Computed values

Compound  Space group  Theory  Result
Sn3In4O12  P1, #1  r2SCAN meta-GGA  C44 72.1 GPa; C55 88.0 GPa; C66 82.3 GPa; C14 -10.4 GPa; C15 16.1 GPa; C16 -4.3 GPa
ScLa2Sb2  P4/mbm, #127  r2SCAN+rVV10  number of 5d electrons per lanthanum atom in filled states 2.3; DOS-weighted average of E − E_F over occupied La 5d states -2.30 eV; number of 4f electrons per lanthanum atom in filled states 0.2; DOS-weighted average of E − E_F over occupied La 4f states -1.88 eV; number of 3d electrons per scandium atom in filled states 1.6; DOS-weighted average of E − E_F over occupied Sc 3d states -1.43 eV
InPtZr  P-62c, #190  r2SCAN meta-GGA  bare plasma frequency ω_pl 1.51 eV; √⟨v_F²⟩ 2.10 ×10⁵ m/s; ρλ 49.1 ×10⁻¹⁶ Ω m²; minimum unscreened plasma frequency 1.03 eV; maximum plasma energy ħω_p 2.17 eV; resistivity × MFP along the best axis 27.1 ×10⁻¹⁶ Ω m²
PbEu  P4/mmm, #123  r2SCAN meta-GGA  number of 6p electrons per lead atom in filled states 2.6; DOS-weighted average of E − E_F over occupied Pb 6p states -1.82 eV